With DD-r²SCANH, we obtain for Be2B2O5 (Cmc21) a computed band gap of 10.93 eV.
With DD-RSH-CAM with spin-orbit coupling, we obtain for Ba1 Mg1 O6 Te2 (R-3, rhombohedral) a computed band gap of 5.20 eV.
With DFT-r2SCAN, we obtain for BiHfTi2O8 (P-42m) a computed band gap of 0.69 eV.
Calculations on Bi1 Mg1 O3 (R3, rhombohedral) with DFT-r2SCAN yield a computed band gap of 1.25 eV.
Calculations on PrBO3 (praseodymium borate) (P21/m, monoclinic) with DFT-HSE06 (remark: 4f levels left out) yield a computed band gap of 5.98 eV.
With DFT-HSE06, we obtain for Al1 Ga1 La2 O6 (R-3, rhombohedral) a computed band gap of 5.90 eV.
With DFT-HSE06, we obtain for PON (phosphorus oxynitride) (Cc, monoclinic) a computed band gap of 6.72 eV.
With DFT-r2SCAN, we obtain for O4 Sn1 Zr1 (P-421m, tetragonal) a computed band gap of 3.41 eV.
Calculations on NaGeNbO5 (Cc) with DFT-HSE06 yield a computed band gap of 4.74 eV.
With DFT-HSE06, we obtain for hexagonal boron nitride a computed band gap of 5.52 eV. Measurements on it find a band gap of 5.9 eV (hexagonal).
Calculations on Ac2O3 (actinium(III) oxide) (Cmcm, orthorhombic) with DFT-HSE06 yield a computed band gap of 4.84 eV.
With r²SCAN+rVV10, we obtain for Cu1 F1 P1 Sr1 (P4/nmm, tetragonal) a computed band gap of 0.00 eV.
Calculations on Ag1 Pt2 Sn3 Th2 Tm1 (P3m1, trigonal) with HSEsol (remark: 4f levels left out) yield a computed band gap of 0.56 eV.
Calculations on GaAs (gallium(III) arsenide) with HSEsol yield a computed band gap of 1.42 eV. Measurements on GaAs (F-43m) find a band gap of 1.42 eV (298 K, direct).
With DFT-HSE06, we obtain for B2 Ba1 Ir2 (I4/mmm, tetragonal) a computed band gap of 0.00 eV.
With r²SCAN+rVV10, we obtain for Ga2 Si1 Te1 (I-42d, tetragonal) a computed band gap of 1.04 eV.
Calculations on ordered Cd0.1875Zn0.8125O (Pmm2, orthorhombic) with PBE0 yield a computed band gap of 2.53 eV.
Calculations on Er8 O18 Rb6 (P-1, triclinic) with r²SCAN0 (remark: 4f levels left out) yield a computed band gap of 4.31 eV.
Calculations on Cr1 Nb1 O6 Pt1 (P312, trigonal) with DFT-HSE06 yield a computed band gap of 2.47 eV.
Calculations on Cd1 Mg2 S3 (Cmc21, orthorhombic) with DFT-HSE06 yield a computed band gap of 3.71 eV.
Calculations on RbPd2S3 (R-3m) with DFT-HSE06 yield a computed band gap of 1.79 eV.
Calculations on Cu1 Li1 S2 (Pnnm, orthorhombic) with DFT-HSE06 yield a computed band gap of 1.08 eV.
With DFT-r2SCAN, we obtain for Cs2 Pb1 Si1 (I-4c2, tetragonal) a computed band gap of 1.06 eV.
Calculations on K1 S3 Y2 (P-3m1, trigonal) with DFT-r2SCAN yield a computed band gap of 0.00 eV.
With DFT-r2SCAN, we obtain for YAu2Si2 (I4/mmm) a computed band gap of 0.00 eV.
Calculations on Ba2Sr4Au3Bi3 (I4/mmm) with DFT-HSE06 yield a computed band gap of 0.64 eV.
Calculations on ZnTiO3 (C2/m) with DFT-HSE06 yield a computed band gap of 3.68 eV. Experimentally, ZnTiO3 (R-3) has a band gap of 3.1 eV.
Calculations on PbAl2O5 (Cmcm) with DFT-HSE06 yield a computed band gap of 3.14 eV.
Calculations on In2 O9 Rh1 V1 Zn2 (Cm, monoclinic) with DFT-HSE06 yield a computed band gap of 2.70 eV.
With DFT-r2SCAN, we obtain for F1 La1 Sn1 (P4/nmm, tetragonal) a computed band gap of 0.00 eV.
With DFT-HSE06, we obtain for As3 Co2 Li1 Ti1 W1 (P3m1, trigonal) a computed band gap of 0.83 eV.
With r²SCAN+rVV10, we obtain for Zr(SeO3)2 (zirconium selenite) (R-3, rhombohedral) a computed band gap of 3.90 eV.